We ran r²SCAN on HSE06 geometries on a native Si interstitial in zinc-blende carborundum (3C polytype, charge +2, spin 1, about C3v symmetry, nucleus: C with 4 Si at 1.82 to 1.90 Å, 3.66 Å from the atom with the most spin, mean of 9 alike) (remark: the ground state is unsure; the cell is far too small for this state; in a test radical the isotropic part was over 25% off the all-electron value) and found that its ¹³C isotropic hyperfine parameter a$_{iso}$ is 12.1 MHz and its dipolar ¹³C hyperfine coupling constant T (A∥ = a$_{iso}$ + 2T) is 0.04 MHz.

We ran PBEsol on HSE06 geometries on a substitutional Au dopant in cubic diamond (carbon) (charge +1, spin 1, about C3v symmetry, nucleus: C with 3 C at 1.49 to 1.51 Å and 1 Au at 1.90 Å, 1.9 Å from the atom with the most spin, mean of 3 alike) and found that its ¹³C isotropic hyperfine parameter a$_{iso}$ is 12.3 MHz, its dipolar ¹³C hyperfine coupling constant T (A∥ = a$_{iso}$ + 2T) is 18.6 MHz and its Voronoi spin population of the atom is 0.307 electrons.